Computed values

When F7 Gd1 Pt1 (P21/c) is calculated with r²SCAN, the electron mass (at 10° from c) is 3.6 m_e, the electron mass (at 10° from the normal to the bc plane) is 13 m_e and the electron mass (along b) is 20 m_e. We ran r2SCAN+rVV10 on B4 Ca1 H20 N2 (Aea2) and found that its electron mass (along a) is 0.77 m_e, its electron mass (along c) is 0.97 m_e and its electron mass (along b) is 29 m_e. We ran r2SCAN+rVV10 on Bi2 Se6 Sm1 Tl3 (C2/m) and found that its electron mass (at 12° from [10−1]) is 0.15 m_e, its electron mass (along b) is 0.31 m_e and its electron mass (at 17° from [101]) is 0.40 m_e. We ran r2SCAN+rVV10 on Cs2Cd3Cl8 (C2/m) and found that its electron mass (along b) is 0.42 m_e, its electron mass (at 6° from c) is 0.49 m_e and its electron mass (at 6° from the normal to the bc plane) is 0.54 m_e. We ran r2SCAN+rVV10 on K2NiTe2 (Immm) and found that its electron mass (along a) is 0.34 m_e, its electron mass (along b) is 0.45 m_e and its electron mass (along c) is 22 m_e. When C13H10N2O3 (P-1) is calculated with r2SCAN+rVV10, the electron mass (at 14° from a) is 3.8 m_e, the electron mass (at 6° from [111]) is 6.6 m_e and the electron mass (at 20° from [01−1]) is 14 m_e. When vanadium dioxyfluoride (VO2F) (Cc) is calculated with r²SCAN, the electron mass (along c) is 0.48 m_e and the electron mass (along b) is 1.5 m_e. When C20H14Br2O2 (P-1) is calculated with r2SCAN+rVV10, the electron mass (at 11° from [1−1−1]) is 4.7 m_e, the electron mass (at 20° from [11−1]) is 9.4 m_e and the electron mass (at 27° from [101]) is 30 m_e. When Bi1 Br6 Cu1 K1 (C2) is calculated with r2SCAN+rVV10, the electron mass (along b) is 6.2 m_e, the electron mass (at 7° from [101]) is 14 m_e and the electron mass (at 10° from [10−1]) is 27 m_e. When Nb1 Rb2 S4 Tl1 (I-4) is calculated with r2SCAN+rVV10, the electron mass (in the ab plane) is 0.96 m_e and the electron mass (along c) is 7.7 m_e. We ran r2SCAN+rVV10 on As1 Ba1 Ca1 Cl1 (R3m) and found that its electron mass (in the ab plane) is 0.49 m_e and its electron mass (along c) is 0.48 m_e. When F6 Ir1 K1 Ni1 (Imma) is calculated with r2SCAN+U, the electron mass (along a) is 1.1 m_e. When K2 Np1 Sb1 Se4 (P2/m) is calculated with r2SCAN+rVV10, the electron mass (along b) is 0.17 m_e, the electron mass (at 4° from the normal to the bc plane) is 0.54 m_e and the electron mass (at 4° from c) is 0.86 m_e. We ran r²SCAN on Ba3Si6O12N2 (P-3) and found that its electron mass (in the ab plane) is 0.56 m_e and its electron mass (along c) is 0.49 m_e. When C26H10N4S4 (P-1) is calculated with r2SCAN+rVV10, the electron mass (at 3° from b) is 0.65 m_e and the electron mass (at 18° from [101]) is 4.2 m_e. When Al1 Na1 O1 S1 (Pmc21) is calculated with r²SCAN, the electron mass (along a) is 0.34 m_e, the electron mass (along b) is 0.37 m_e and the electron mass (along c) is 0.39 m_e. When Ag2PdF6 (P-31m) is calculated with r²SCAN, the electron mass (in the ab plane) is 2.1 m_e and the electron mass (along c) is 1.2 m_e. We ran r²SCAN on tristrontium tungstate (Sr3WO6) (P21/c) and found that its electron mass (along b) is 0.84 m_e, its electron mass (at 9° from a) is 1.0 m_e and its electron mass (at 9° from the normal to the ab plane) is 1.8 m_e. When O5 Sr2 W1 (Cmcm) is calculated with r²SCAN, the electron mass (along a) is 1.6 m_e, the electron mass (along b) is 2.0 m_e and the electron mass (along c) is 5.1 m_e. When Cu(C4H4N2)(SCN) (P21) is calculated with r2SCAN+rVV10, the electron mass (along b) is 7.9 m_e and the electron mass (at 2° from a) is 11 m_e. When LiPaNpO6 (P-31c) is calculated with r²SCAN, the electron mass (in the ab plane) is 42 m_e and the electron mass (along c) is 15 m_e. When Ba1 Cl5 Mn1 Tl1 (C2/c) is calculated with r2SCAN+U+rVV10, the electron mass (normal to the ab plane) is 1.4 m_e, the electron mass (along a) is 1.9 m_e and the electron mass (along b) is 6.2 m_e. We ran r²SCAN on Ca2NbN3 (C2/c) and found that its electron mass (at 10° from [10−1]) is 0.34 m_e, its electron mass (along b) is 0.86 m_e and its electron mass (at 23° from [101]) is 0.87 m_e. We ran r²SCAN on Ca1 Hf2 O8 W1 (Cmmm) and found that its electron mass (along a) is 0.80 m_e, its electron mass (along c) is 1.3 m_e and its electron mass (along b) is 2.1 m_e.